Simulation summary

[HSE06] H_O (one H in an O vacancy) in amorphous In2O3, modelled in 150-atom cells, 7 sampled sites that can trap electrons, Fermi level at the conduction band minimum (remark: a learned potential made the glass; not checked against measurements): share of sites most stable in charge state +1 = 100 %